{"compound": "TiSi2S6", "space_group": "P-31m", "method": "MACE-MPA-0 (machine-learned potential)", "ΔHf [eV/atom]": -0.55}
{"compound": "Cr2Zn", "space_group": "I4/mmm", "method": "DFT-LDA", "remark": "not the ground state; doubtful", "ΔHf [eV/atom]": 0.14}
{"compound": "Al3Ga2P3Se3", "space_group": "Pmm2", "method": "DFT-LDA", "ΔHf [eV/atom]": -0.61}
{"compound": "Ta3NbHf2C6", "space_group": "P3m1", "method": "PET-OMAD-S (machine-learned potential)", "ΔHf [eV/atom]": -0.83}
{"compound": "YAl2N3", "space_group": "Imm2", "method": "PET-OMat-S+D3(BJ) (machine-learned potential)", "ΔHf [eV/atom]": -1.46}
{"compound": "MgCdZn2Te4", "space_group": "Cm", "method": "r2SCAN meta-GGA", "ΔHf [eV/atom]": -0.68}
{"compound": "HfZrNb2Ge2", "space_group": "I4mm", "method": "mBEEF", "ΔHf [eV/atom]": -0.71}
{"compound": "InGaAs2", "space_group": "I-42d", "method": "PET-MAD-S 1.6 (machine-learned potential)", "ΔHf [eV/atom]": -0.40}